According to r²SCAN+rVV10, Fd-3m MgAl2O4(110) on Pm-3m FeCo(110) (remark: this method missed its lab check) has an out-of-plane static dielectric constant of the film of 7.92.
At the r²SCAN+rVV10 level, cubic HfO₂(111) on ML HfS₂ (remark: it rests on a soft mode; this method missed its lab check) shows an out-of-plane static dielectric constant of the film of 33.4.
According to r²SCAN+rVV10, Pnma LaScO3(100) on Pm-3m FeCo(110) (remark: this method missed its lab check) has an out-of-plane static dielectric constant of the film of 28.0.
At the r²SCAN+rVV10 level, trigonal La₂O₃(0001) on WSi₂(110) (remark: this method missed its lab check) shows an out-of-plane static dielectric constant of the film of 25.3.